At the DFT (r2SCAN) level, W$_{3}$Re$_{2}$B$_{4}$C$_{3}$ in #156 shows a shear modulus of 294.2 GPa and a Young's modulus of 701 GPa.

According to DFT (r2SCAN), SrZn$_{2}$O$_{3}$ in #71 has a shear modulus of 61 GPa and a Young's modulus of 158 GPa.

According to DFT-PBEsol, La$_{2}$BiCoTiN$_{3}$ in #129 has a shear modulus of 55 GPa and a Young's modulus of 141 GPa.

According to DFT (r2SCAN), Cr$_{3}$Ni$_{2}$C in #213 has a shear modulus of 99 GPa and a Young's modulus of 245 GPa.

According to r2SCAN+rVV10, CuScSnS3 in Cmc21 has a shear modulus of 35 GPa and a Young's modulus of 84 GPa.

According to DFT (r2SCAN), Ti2W5Fe6 in R-3m has a shear modulus of 100 GPa and a Young's modulus of 258 GPa.

At the DFT (r2SCAN) level, SrCdHf$_{2}$O$_{6}$ in #137 shows a shear modulus of 96 GPa and a Young's modulus of 246 GPa.

At the DFT (r2SCAN) level, Zr$_{4}$PtGa$_{3}$ in #44 shows a shear modulus of 66 GPa and a Young's modulus of 170 GPa.